DFT results

Within PET-OMat-S (machine-learned potential), W$_7$Mo$_5$ (space group #12) is found to have a volume of 16.0 Å³/atom.
Hf$_4$RuRh$_3$ (space group #139) was studied in PET-MAD-S 1.6 (machine-learned potential), where its shear modulus (Hill average) equals 37.58 GPa, its Young's modulus (Hill average) equals 104.3 GPa, its elastic constant C11 equals 210.8 GPa, its elastic constant C12 equals 123.9 GPa, its elastic constant C13 equals 137.0 GPa and its elastic constant C33 equals 178.3 GPa.
a Ba$_8$CuGa$_2$(110) slab (space group #12) (10.8-Å-thick slab) was studied in DFT (PBEsol), where its surface energy equals 0.38 J/m2.
Within r2SCAN meta-GGA, SrCaZn$_2$Sn$_2$ (space group #156) (remark: doubtful: it relaxed to a cell whose proportions differ from the given one's by over 8%) is found to have a volume of 26.6 Å³/atom.